DFT results

According to r2SCAN+D4, Ho₂SeI₂ (R-3m, No. 166) has a formation energy of -1.72 eV/atom. At the r2SCAN level, PbB₂Se₄ (201) (I422, No. 97) shows a specific surface energy of 0.21 J m-2. At the an optimally tuned hybrid (PBE-based, with a spin-orbit correction) level, CuTaO3 (C2/m) shows a calculated optimally tuned hybrid-functional separation between the lowest direct gap and the fundamental gap of 0.07 eV. At the r2SCAN+rVV10 level, Pb₇HfSn₈Te₁₆ (20-1) (C2/m, No. 12) shows a specific surface energy of 0.31 J m-2.